crystal & functional & reversible work per unit area to separate the interface into two free surfaces [J m-2] & effective work of adhesion min(W$_{sep}$, 2γ_metal) [J m-2] & wetting angle θ [°] & interface distance d$_{int}$ [Å] \\
\hline
Ag (001) bonded to Ta$_{2}$C (01$\bar{1}$1) & r²SCAN+rVV10 & 2.56 & 2.56 & 12.1 & 2.16 \\